1. orthorhombic La₂Ti₂O₇ in No. 36: HSE06 theoretical minimum direct energy gap 4.61 eV [lab value: La2Ti2O7 (monoclinic perovskite, P21): band gap 3.8 eV]
2. H1 Hg1 I1 in No. 129: HSE06 theoretical minimum direct energy gap 3.95 eV